First-principles data

## PtTeICl (space group P21/m)
r2SCAN+rVV10 results
nearest neighbours (Pt–Te): 2.61 Å
nearest neighbours (Pt–I): 2.77 Å
nearest neighbours (Te–Cl): 2.92 Å

## K3Ac2NpS6 (space group C2/m)
r2SCAN+rVV10 results
nearest neighbours (Np–S): 2.86 Å
nearest neighbours (Ac–S): 2.99 Å
nearest neighbours (K–S): 3.21 Å

## KSrHgI5 (space group C2/c)
r2SCAN+rVV10 results
nearest neighbours (Hg–I): 2.80 Å
nearest neighbours (Sr–I): 3.15 Å
nearest neighbours (K–I): 3.47 Å

## Na4TlY3O8 (space group R-3m)
DFT (r2SCAN) results
nearest neighbours (Y–O): 2.27 Å
nearest neighbours (Tl–O): 2.33 Å
nearest neighbours (Na–O): 2.46 Å

## Ac2NpO6 (space group Pnnm)
r2SCAN+U results
nearest neighbours (Np–O): 2.01 Å
nearest neighbours (Ac–O): 2.45 Å

## Se2F (space group P1)
r2SCAN+rVV10 results
nearest neighbours (Se–F): 1.95 Å
nearest neighbours (Se–Se): 2.31 Å

## RbK2Bi (space group P-6m2)
r2SCAN+rVV10 results
nearest neighbours (K–Bi): 3.57 Å
nearest neighbours (Rb–Rb): 3.70 Å

## LuSe2Br2 (space group P-1)
r2SCAN+rVV10 results
nearest neighbours (Se–Se): 2.27 Å
nearest neighbours (Lu–Br): 2.72 Å